Simulation summary

## gas-phase reaction HfCl3(Me-amd) → HfCl3 + Me-amd, Me-amd: N,N'-dimethylacetamidinato
PBE0-D3(BJ) results
remark: not checked against measurements
bond-breaking enthalpy at 298 K: 477.2 kJ/mol
reaction entropy ΔS_r (298 K, 1 bar): 171 J/(mol K)

## rutile TiO2/HfO2 (101) superlattice, monoclinic Pc, 1:1 cation planes per period, zero-stress geometry, ideal rutile frame
r2SCAN+rVV10 results
remark: this method missed its lab check; the cell is polar, so this may be a frozen ferroelectric's response; undoped rutile TiO2 comes out much too soft
soft TO mode frequency for E ∥ a: 212 cm⁻¹
polar soft-mode frequency ω_SM along b: 138 cm⁻¹
soft phonon frequency for polarization along c: 239 cm⁻¹
soft-mode fraction of the ionic dielectric tensor component ε_ion,aa: 0.74
b-axis soft-mode contribution normalized to the b-axis ionic dielectric constant: 0.14
c-axis soft-mode contribution normalized to the c-axis ionic dielectric constant: 0.68

## F_O defect in a-In-Ga-Zn-O with a cation ratio of In:Ga:Zn = 4:2:3, O site originally coordinated by Zn (2.08 Å) and three In (2.11, 2.18, 2.21 Å), E_F at the CBM, referenced to ½F2 and ½O2
DFT (r2SCAN) results
remark: a learned potential made the glass; not checked against measurements; one site in one model
formation energy at charge +1: -1.33 eV

## gaseous GeHI, name: iodogermylene
PBE0-D3(BJ)//ωB97X-D3(BJ) results
remark: not checked against measurements
AIE: 8.83 eV
electron affinity E(optimized neutral) − E(optimized anion): 1.58 eV

## V_O–S complex near the a-SiO2/a-InGaZnO4 interface, model 2, within non-crystalline InGaZnO4, 0.5 Å from interface no. 2
hybrid DFT (HSE06) results
remark: one site in one model; shallow levels aren't counted
equilibrium charge state for E_F = E_VBM of a-InGaZnO4: 1 e
q at E_F = E_CBM of amorphous InGaZnO4: 0.00 e

## clean Ir(111) surface, surface Ir atom (bonded to 9 Ir, and to Cl of the adsorbate; level with the adsorbate-free surface's top heavy atom; one of 4 alike) beside reacted MoOCl4 (split into Cl3MoO (on Ir) and Cl (on Ir)), adsorbed at a surface density of 0.98 × 10¹⁴ per cm²
PBEsol ΔSCF on r2SCAN+rVV10 geometries results
remark: its lab check passed, but had no case like this; other products may be lower
Ir 4f7/2 XPS peak position on a Fermi-referenced binding-energy scale calibrated with one measured line: 60.49 eV
Ir 4f7/2 binding energy shift relative to the substrate peak: -0.31 eV

## decomposition of chemisorbed or physisorbed CH3I to surface-bound CH3 and I on Co/Si-terminated CoSi(100)
optB88-vdW//rev-vdW-DF2 results
remark: the same calculation in rev-vdW-DF2 missed its lab check
E_TS − E_IS, with the adsorbed reactant as initial state: 0.51 eV
apparent activation barrier, referenced to the gas-phase reactant: -0.54 eV

## bare NiAl(110), F atom (bonded to Mo; F-Mo 1.85 Å) of intact adsorbed MoF6, coverage 1.08 per nm²
PBEsol ΔSCF on r2SCAN+rVV10 geometries results
remark: not checked against measurements; partly dissociated, with a bond stretched by over 18%
F 1s BE shift (after adding the work function of the surface without adsorbates, reference: F attached to Mo in MoF6 vapor): -4.30 eV

## CoSi2(111) without adsorbates, its outer trilayer consisting of one Co plane between two Si planes, surface Co atom (bonded to 6 Si, and to C and Al of the adsorbate; level with the adsorbate-free surface's top heavy atom) beside intact adsorbed AlEt3, adsorbed at a surface density of 0.91 × 10¹⁴ per cm²
RPBE ΔSCF on r2SCAN+rVV10 geometries results
remark: its lab check passed, but had no case like this; its calibration, in a metal, may not carry over; at best metastable, as a reacted form is lower
Co 2p3/2 XPS peak position on a Fermi-referenced binding-energy scale calibrated with one measured line: 778.49 eV

## (111)-oriented SrTiO3/LaAlO3 perovskite superlattice, 2 and 2 cation planes in turn, stress-free, space group R3
DD-PBE0 on r2SCAN+rVV10 geometries results
remark: not checked against measurements; functionals give different space groups
theoretical energy gap: 4.5 eV

## reaction Co(Me-amd)* → Co(CH3NC(CH3)NCH2)* + H* on Co(0001), Me-amd: N,N'-dimethylacetamidinate
rev-vdW-DF2 results
breaking C-H bond distance at the TS: 1.51 angstrom
rigid-slab imaginary frequency at the first-order saddle point, given as a positive number: 938 cm⁻¹
net QTAIM charge on the adsorbate in the transition state: -0.34 e
zero-point energy contribution to the forward activation barrier: -0.17 eV

## InGaZnO4 (amorphous), In atom (bonded to 6 O; 3.77 Å from the defect) at an O vacancy holding one H (charge +1; as H on metal; the missing O was bonded to 3 In and 1 Zn; nearest metals Zn at 1.8 Å, In at 2.2 Å, In at 2.3 Å, In at 2.5 Å and Zn at 3.0 Å)
HSE06 on r2SCAN geometries results
remark: such values missed their lab check, which had only other elements; a learned potential made the glass
¹¹⁵In NMR quadrupolar coupling parameter C_Q: -295 MHz

## the reaction MoCp(CO)(NO)* → MoCp(CO)* + NO* on Mo(110)
r2SCAN+rVV10//rev-vdW-DF2 results
remark: the same calculation in rev-vdW-DF2 missed its lab check; an earlier saddle may be higher
E_TS − E_IS, with the adsorbed reactant as initial state: 0.97 eV

## Heusler AlHfPd2, DFT-r2SCAN optimised crystal structure
DFT (PBEsol) results
remark: the lattice has imaginary phonons at 295 K in one or more functionals
ballistic conductance per unit area across the (001) plane: 0.604 ×10¹⁵ S/m²
ballistic conductance per unit area across the (110) plane: 0.683 ×10¹⁵ S/m²
ballistic conductance per unit area across the (111) plane: 0.737 ×10¹⁵ S/m²

## Si (Fd-3m), relaxed [100] tensile loading at a fixed hydrostatic pressure of 8 GPa, with the pressurized crystal as the stress and strain reference
DFT (r2SCAN) results
transverse strain ε_[010] under an applied tensile strain of 1%: -0.3 %
transverse strain ε_[010] under an applied tensile strain of 2.5%: -0.8 %
transverse strain ε_[010] under an applied tensile strain of 5%: -1.5 %
transverse strain ε_[010] under an applied tensile strain of 7.5%: -2.1 %
transverse strain ε_[010] under an applied tensile strain of 10%: -2.7 %
transverse strain ε_[010] under an applied tensile strain of 12.5%: -3.3 %

## electron-impact ion-pair formation from gas-phase RhCl(PF3)2 giving Rh(PF3)2⁺ and Cl⁻
PBE0-D3(BJ)//ωB97X-D3(BJ) results
remark: not checked against measurements
thermochemical reaction threshold ΔE(0 K): 7.65 eV